Calculated properties

r²SCAN run on hydrogen interstitial (H_i) in a-In-Ga-Zn-O with In:Ga:Zn = 1:3:6, 154-atom sample no. 3, Fermi level at the conduction band minimum, against ½H2 (remark: a learned potential made the glass; not checked against measurements) finished: site-minimum formation energy, charge +1 = -0.92 eV, energy of formation at the most favourable site (charge -1, only the hydride included at -1) = 0.61 eV, defect formation energy at the lowest-energy site (q = -1, OH beside two trapped electrons) = 0.70 eV